Computed values

r2SCAN+rVV10 predicts that Cmc21 Ca3Ti2O7 (100)/P42/nmc ZrO2 (100) has a separation work of 1.34 J m-2, a shortest nearest-neighbour distance across the interface of 2.08 angstrom and an interface dipole of -2.07 eV.

r2SCAN+rVV10 predicts that Pnma Ca2Si(100) on P63/mmc MoSe2(0001) has a separation work of 0.673 J m-2, a shortest nearest-neighbour distance across the interface of 2.88 angstrom and an interface dipole of -1.81 eV.

r2SCAN+rVV10 predicts that P63/mmc LaSeF (10-10)/Pnma MoO3 (100) has a separation work of 0.367 J m-2, a shortest nearest-neighbour distance across the interface of 2.49 angstrom and an interface dipole of -1.20 eV.

r2SCAN+rVV10 predicts that C2/c Ta6S (100)/Pm-3m PdCu3 (110) has a separation work of 3.74 J m-2, a shortest nearest-neighbour distance across the interface of 2.42 angstrom and a contact potential difference Φ(Ta6S) − Φ(PdCu3) of -0.512 eV.

r2SCAN+rVV10 gives Pnma SrCaGe (001)/P-1 HfZrO4 (001) [baddeleyite (001)] a separation work of 1.30 J m-2, a shortest nearest-neighbour distance across the interface of 2.28 angstrom and an interface dipole of -1.04 eV.

r2SCAN+rVV10 gives Pbam PbZrO3(100) on F-43m HoAuSn(110) a separation work of 1.10 J m-2, a shortest nearest-neighbour distance across the interface of 2.06 angstrom and an interface dipole of -0.631 eV.

r2SCAN+rVV10 predicts that P-3m1 MgBr2(0001) on F-43m GaAs(100), fit 4 has a separation work of 0.185 J m-2, a shortest nearest-neighbour distance across the interface of 3.36 angstrom and an interface dipole of -0.192 eV.

r2SCAN+rVV10 gives Pnma NiSi(011) on I4/mcm Mo2B(211) a separation work of 3.92 J m-2, a shortest nearest-neighbour distance across the interface of 2.10 angstrom and a contact potential difference Φ(NiSi) − Φ(Mo2B) of 0.0313 eV.